alpha-quartz SiO2 in P3221, As on Si's site next to Mg on Si's site, charge 0, spin 1/2, about C1 symmetry, nucleus: O with 2 Si at 1.61 to 1.63 Å, 5.03 Å from the atom with the most spin / PBEsol on HSE06 geometries (remark: HSE06, which gave the structure, may spread the hole too far) / isotropic part of the ¹⁷O hyperfine tensor: -3.50 MHz / b(¹⁷O) in A∥ = a + 2b: -7.21 MHz / ¹⁷O NQCC: -4.85 MHz / spin-up minus spin-down electron count in the atom's Voronoi cell: 0.043 electrons
unsupported (011) nanosheet comprising 8 cationic layers of m-HfO2 (P21/c), adsorbate: O as peroxide, atoms added per face per cell: 3, cell area: 37 Å² / r2SCAN+rVV10 (remark: not checked against measurements) / mean cation–O bond length for 3-coordinate O on the lower-vacuum-level side: 2.12 angstrom / mean Bader charge on O atoms coordinated by 3 cations on the lower-vacuum-level face: -1.29 e / mean bond length of peroxide O bound to 2 cations (at the face with the lower vacuum level): 2.17 Å / mean Bader charge of peroxide O bound to 2 cations (at the face with the lower vacuum level): -0.65 e / mean bond length of peroxide O bound to 3 cations (at the face with the lower vacuum level): 2.17 Å / mean Bader charge of peroxide O bound to 3 cations (at the face with the lower vacuum level): -0.72 e
IrCl(CO)⁺ + CO dissociation channel of isolated IrCl(CO)2⁺ / ωB97M-V//ωB97X-D3(BJ) (remark: not checked against measurements) / ΔE_diss(0 K): 2.20 eV
clean, flat (001) facet of C11b-structured WSi2 with Si termination, cleavage plane chosen to leave the surface layer 1.32 Å above the adjacent (Si) layer, primitive (1×1) cell / DFT-r2SCAN (remark: not checked against measurements) / interband share of electron reflection: 0.00
a-In–Ga–Zn–O with cation ratio In:Ga:Zn = 1:3:2, O atom (bonded to 1 Ga and 2 Zn; 3.11 Å from the defect) at an O vacancy (charge 0; the missing O was bonded to 1 In and 3 Ga; nearest metals Ga at 1.4 Å, Ga at 1.5 Å, Ga at 2.4 Å, In at 2.4 Å and Ga at 3.2 Å) / DFT-r2SCAN (remark: such values missed their lab check; a learned potential made the glass) / ¹⁷O NMR quadrupolar coupling parameter C_Q: 1.97 MHz / asymmetry η_Q of the quadrupole coupling tensor: 0.82
InGaZnO4 in P2/m, Zn on the Ga site adjacent to the H interstitial (Zn_{Ga}–H_{i}), Ga and Zn ordered in rows, charge +1, spin 1/2, about C1 symmetry, nucleus: Ga with 5 O at 1.85 to 2.14 Å, 1.94 Å from the atom with the most spin / r2SCAN on HSE06 geometries / ⁶⁹Ga quadrupole coupling constant: 12.8 MHz / spin-up minus spin-down electron count in the atom's Voronoi cell: -0.007 electrons
the gas-phase insertion SiH2I2 + SiCl2 → SiH2ISiCl2I / PW6B95-D3(BJ)//ωB97X-D3(BJ) (remark: the same calculation in ωB97M-V missed its lab check on activation energies) / enthalpic barrier at 298 K from infinitely separated reactants along the singlet reaction path: 17.4 kJ mol⁻¹
Ta in Im-3m, unsupported 1.87-nm-thick nanosheet with (110) faces, made, at 300 K, for charge transport in the [1-1-1] direction in a slab of 8 atomic planes / RPBE on rescaled r2SCAN geometries (remark: not checked against measurements) / ballistic conductance per unit width: 32.2 G₀/nm / ballistic conductance per unit cross-sectional area: 1.32 ×10¹⁵ S/m² / area-normalized ballistic conductance relative to bulk: 0.783 / conductivity normalised by its bulk value at the same constant τ: 0.613
bare monoclinic ZrO2(001), etch step HBr(g) → Br (on 2 Zr) + H (on 1 O) (HBr splitting its H-Br bond, starting over Zr and O), 1.07 nm² cell / HSE06-D3(BJ)//r2SCAN+rVV10 (remark: not checked against measurements; other bonds change too; the surface is metastable, as it has a lower form) / energy of the same dissociation (from the separated reactants to its lowest product found, which may be bonded otherwise than in the equation): -2.99 eV
clean (101) facet of anatase-phase TiO2, ordered monolayer of the carboxylic acid C5H10O2 (R-COOH → RCOO* + H*, R = butyl, H* on a surface anion), surface density 2.58 molecules per nm², 1 in each cell / rev-vdW-DF2 (remark: not checked against measurements) / energy change per molecule on reaction of the gas with the uncoated surface (negative if energy is released): -1.57 eV / energy change per unit area on reaction of the gas with the uncoated surface (negative if energy is released): -4.0 eV/nm²
gas-phase dissociative ionization e⁻ + Se(SiMe3)F → SeF + SiMe3⁺ + 2 e⁻ / PBE0-D3(BJ)//ωB97X-D3(BJ) (remark: not checked against measurements) / thermochemical threshold at 0 K: 9.53 eV
a free-standing (111) film of 3 cation layers cut from polar orthorhombic (Pca21) Hf0.5Zr0.5O2, polar axis c, Hf and Zr in alternate planes, with 4 H2O taken up on each face and 1 × (H⁺ taken off on the positive face and H⁺ added on the negative face) per 45 Å² cell / r2SCAN+rVV10 (remark: not checked against measurements; some molecules are loosely bound and turn easily; sensitive to the arrangement of H) / ΔE_vac (P+ surface minus P− surface): 0.85 eV / ΔIP vs. bare film (bulk VBM reference, mean of both surfaces): -1.57 eV
single Rh atom adsorbed on Ru(0001) with a monolayer of H in the fcc hollow sites, with any surface reaction taken into account / DFT-PBEsol (remark: the same calculation in r2SCAN+rVV10 missed its lab check; it reacts with the surface, and a lower structure may well be missing) / adatom adsorption energy vs. free atom, sign chosen so that positive means bound: 4.87 eV
wet-etch step in which liquid water breaks the Si-H bond of the silicon model cluster SiH(SiH3)2-H, 1 further explicit water, in pure water, direct path with no adduct / PBE0-D3(BJ)/SMD//B3LYP-D4 (remark: this method missed its lab check) / activation free energy at 25 °C (largest rise from the reactants or any earlier minimum): 152.5 kJ mol⁻¹ / decadic logarithm of the Eyring–Polanyi rate per bond in s⁻¹ at 25 °C in neat water: -13.9
wurtzite GaN in P63mc, Y incorporated on the Ga sublattice (Y_{Ga}), defect charge q = 0, n_def = 1 × 10^20 cm^-3, orientation-averaged / r2SCAN + T-matrix and Boltzmann transport (remark: this method missed its lab check) / lattice thermal conductivity (LTC) at T = 200 K: 171 W/m·K / lattice thermal conductivity (LTC) at T = 400 K: 98.8 W/m·K / lattice thermal conductivity (LTC) at T = 600 K: 71.1 W/m·K
the gas-phase reaction [TiCl4]2 → 2 TiCl4 / ωB97M(2)//PBE0-D3(BJ) (remark: not checked against measurements; the dimer is a loose pair) / dissociation enthalpy at 298 K: 11.1 kJ mol⁻¹
O on N's site in a stack of monoclinic ZrO2(010) between TiN(001) electrodes with 5.5 more O per nm², in the electrode's outer plane at interface 1, at a site bonded to 5 Ti, 9.2×10¹³ per cm² / LAK (remark: one site in one model; only its sign was checked against measurements) / change in the barrier to electrons at the gate electrode (positive when the effective work function goes up): -0.01 eV
organosilicate glass (SiCOH) with one methyl group to three Si (modelled as Si30C10O55H30), one CH4 molecule, at one cell's lowest site, centred 2.55 Å from the nearest atom of the undisturbed glass, closest contact H to H 2.41 Å / rev-vdW-DF2 on r2SCAN+rVV10 geometries (remark: not checked against measurements; the glass is a bond-switching model) / solution energy E_sol (gas-phase reference, negative = bound): -0.26 eV
layered hexagonal GaN doped with 2.08 cat% B, held flat, zero stress, one Ga47BN48 special quasirandom structure (SQS) / DFT (LDA) (remark: not checked against measurements) / a-axis length: 3.255 angstrom / unit-cell edge c: 4.737 angstrom
clean W(110) surface, surface W atom (bonded to 10 W, and to S of the adsorbate; level with the adsorbate-free surface's top heavy atom; one of 2 alike) beside reacted BuSH (split into C4H9S (on W) and H (on W)), adsorbed at a surface density of 0.88 × 10¹⁴ per cm² / r2SCAN on r2SCAN+rVV10 geometries (remark: other products may be lower) / ground-state partial charge on W from Bader analysis: 0.14 e / Bader charge of W with the core hole (hole charge included): -0.43 e
diamond cubic Si, substitutional C atom adjacent to a Si vacancy (C_{Si}–V_{Si}), charge -1, spin 1/2, about Cs symmetry, nucleus: Si with 3 Si at 2.37 to 2.49 Å, 3.66 Å from the atom with the most spin, mean of 2 alike / DFT-HSE06 / spin-up minus spin-down electron count in the atom's Voronoi cell: 0.026 electrons / atomic s spin population ρ_s (PAW sphere): 0.003 electrons / spin-up minus spin-down p occupation in the atom's PAW sphere: 0.003 electrons / integrated d spin density inside the atomic PAW sphere: 0.002 electrons
clean Mo(110) surface, reaction MoO2(acac)2 → C10H13MoO6* + H* (by C-H scission; MoO2(acac)2 = bis(acetylacetonato)dioxomolybdenum) at a full inhibitor layer of butanethiol (bound by BuSH → C4H9S* + ½ H2; 5.9 per nm²), less one molecule per cell,, 1.54 nm² periodic slab, gas held at 10 Pa / transition-state theory on r2SCAN+rVV10 (remark: not checked against measurements; a product has no bond to the surface, and might desorb; an unconfirmed saddle; assumes that the H is carried off; with estimated vibrations) / log10 of the net turnover frequency in s⁻¹ at 150 °C, neglecting competing reactions: -11.5 / log10 of the net turnover frequency in s⁻¹ at 250 °C, neglecting competing reactions: -10.3 / log10 of the net turnover frequency in s⁻¹ at 350 °C, neglecting competing reactions: -9.5
an isolated pair of neutral Al and Ta atoms, lowest electronic state found, relative to the separate atoms / scalar-relativistic Hartree-Fock (remark: not checked against measurements; lacks spin-orbit coupling, which matters here) / E_int at R = 1.5 Å: 16.17 eV / E_int at R = 1.6 Å: 11.40 eV / E_int at R = 1.8 Å: 5.009 eV / E_int at R = 2 Å: 1.681 eV / E_int at R = 2.2 Å: 0.020 eV / E_int at R = 2.4 Å: -0.641 eV
the gas-phase reaction WO(OtBu)4 → WO(OH)(OtBu)3 + Me2C=CH2 / transition-state theory on PBE0-D3(BJ)//ωB97M-V (remark: not checked against measurements) / log10 of the HPL rate constant k∞ in s⁻¹ at 200 °C: -6.4 / log10 of the HPL rate constant k∞ in s⁻¹ at 300 °C: -2.8 / log10 of the HPL rate constant k∞ in s⁻¹ at 400 °C: -0.2
am-In2O3, In atom (bonded to 5 O; 2.86 Å from the defect) at interstitial H (charge +1; as a hydroxyl; nearest metals In at 2.5 Å, In at 2.5 Å, In at 2.6 Å, In at 2.7 Å and In at 2.8 Å) / HSE06 on r2SCAN geometries (remark: such values missed their lab check, which had only other elements; a learned potential made the glass) / C_Q(¹¹⁵In): -253 MHz
amorphous InGaO_x (In/Ga = 1/2), 13 O atoms (those within 4 Å of the defect) at interstitial H (charge -1; as H on metal; nearest metals In at 1.9 Å, In at 1.9 Å, Ga at 2.7 Å, Ga at 2.8 Å and Ga at 3.3 Å) / DFT-r2SCAN (remark: not checked against measurements; a learned potential made the glass; usually not the lowest form at this charge; without the cell's charged background, about 0.2 eV higher per unit of positive charge) / average O 1s XPS binding-energy shift (initial-state approximation, referenced to the same atoms without the defect): 0.03 eV
the reaction SiClOH* → OH* + SiCl* on Mo/Si-terminated tetragonal MoSi2(110) / optB88-vdW//rev-vdW-DF2 (remark: not checked against measurements) / reaction energy at infinite separation of the adsorbed species: 0.20 eV
two-atom system of uncharged Zn and Ta in free space, interaction energy as a fraction of the bare internuclear repulsion, lowest state identified / scalar-relativistic r2SCAN (remark: not checked against measurements; lacks spin-orbit coupling, which matters here) / screening function at an interatomic distance of 1 Å: 0.00499 / screening function at an interatomic distance of 1.1 Å: 0.00344 / screening function at an interatomic distance of 1.2 Å: 0.00238 / screening function at an interatomic distance of 1.3 Å: 0.00166 / screening function at an interatomic distance of 1.4 Å: 0.00116 / screening function at an interatomic distance of 1.5 Å: 0.000820
an isolated pair of neutral S and Pb atoms, lowest electronic state found, positive if the Pb end is positive / scalar-relativistic r2SCAN / net electric dipole at a pair distance of 2.2 Å: 3.50 D
NbC in Fm-3m, Al on C's site / optB86b-vdW on r2SCAN geometries (remark: not checked against measurements) / solution energy of Al relative to bulk Al and diamond: 4.52 eV
the aqueous cleavage of the Si-O bond of Si(OH)3-OZr(OH)3 (a cluster model of a silicate of Zr) by OH⁻, 3 further explicit waters, etchant at 1 mol/L, associative path / LC-ωPBE-D3(BJ)/SMD//B3LYP-D4 (remark: this method missed its lab check; the metal has fewer neighbors than in many solids, so may react far more easily than its film; the metal may hold too few waters; forms with a further bridge, which can be much lower, were left out) / activation free energy at 25 °C (largest rise from the reactants or any earlier minimum): 77.2 kJ mol⁻¹ / log10(k_Eyring/s⁻¹) per bond at 25 °C with 1 mol/L etchant: -0.7
two-atom system of uncharged Ba and Re in free space, zero of energy at infinitely separated atoms, lowest electronic state obtained / scalar-relativistic MP2 (remark: not checked against measurements) / E_int at R = 0.4 Å: 8789.7 eV / E_int at R = 0.8 Å: 828.9 eV / E_int at R = 0.9 Å: 512.8 eV / E_int at R = 1 Å: 323.5 eV / E_int at R = 1.1 Å: 205.3 eV